Formula & Symmetry & Functional & Result \\
\hline
ThSiC2 & P212121, No. 19 & r2SCAN meta-GGA & net magnetization 0.00 Bohr magnetons per atom \\
Ti3CdB5 & P-3m1, No. 164 & r2SCAN meta-GGA & atomic volume 10.3 Å3/atom \\